First-principles data

According to r2SCAN+rVV10, orthorhombic BaTiO3(010) covered by monoclinic Al2O3(100), fit 3 has an ideal work of separation of 0.975 J/m2, a minimum distance across the interface d_min of 1.86 angstrom and a dipole-induced potential shift at the interface of 1.43 eV.

At the r2SCAN level, In2AsP(001) covered by NiSi shows an interfacial energy of 1.26 J/m2.

At the r2SCAN+rVV10 with HSE06 band edges level, a Ba2MgWO6(110)/BiFeO3(11-20) heterostructure shows an E_v(Ba2MgWO6) - E_v(BiFeO3) of -1.06 eV and an E_c(Ba2MgWO6) - E_c(BiFeO3) of -0.147 eV.

According to r2SCAN+rVV10, Rh2O3(100) covered by WO3(001) has an ideal work of separation of 1.04 J/m2, a minimum distance across the interface d_min of 1.95 angstrom and a dipole-induced potential shift at the interface of 1.41 eV.